Simulation summary

[HSE03] S6Sn2Zr, ultrathin sheet: VBM depth below vacuum = 7.17 eV
[revPBE] Bi2Te3, ultrathin sheet: VBM depth below vacuum = 5.35 eV
[HSE06@PBE] CdSe2Sn, ultrathin sheet, uniaxial strain ε_xx = +3%, x ∥ shortest lattice vector (remark: doubtful): VBM depth below vacuum = 5.84 eV
[revTPSS] HfTiS4, sheet, +3% biaxial strain in its plane: VBM depth below vacuum = 6.42 eV
[PBE] HfO3TeZr, ultrathin sheet, uniaxial strain ε_xx = +1%, x ∥ shortest lattice vector (remark: doubtful): VBM depth below vacuum = 5.08 eV
[PBE] BiSbSe3, ultrathin sheet, in-plane strain: +2.4%, biaxial: VBM depth below vacuum = 5.82 eV
[PBE+rVV10L] BiTeI, sheet (remark: doubtful): VBM depth below vacuum = 5.97 eV
[PBEsol] Se2Sn, ultrathin sheet: VBM depth below vacuum = 5.97 eV
[HSE06] CrOCl, sheet: VBM depth below vacuum = 7.57 eV
[PBEsol] MgO4Sn3, ultrathin sheet, in-plane strain: +1.5%, biaxial (remark: doubtful): VBM depth below vacuum = 4.69 eV
[PBEsol] OPb, ultrathin sheet, uniaxial strain ε_xx = +2%, x ∥ shortest lattice vector: VBM depth below vacuum = 4.69 eV
[PBE] MoTe4W, ultrathin sheet: VBM depth below vacuum = 4.79 eV